DFT results

Crystal & Symmetry & System & Functional & Remark & Stretching force constant between Sb and In (the 4 nearest In) [eV/Å²] \\
\hline
zinc-blende indium arsenide & F-43m, cubic & Sb_As, neutral & GGA-PBEsol & the host's gap nearly or wholly closes in this functional & 5.5 \\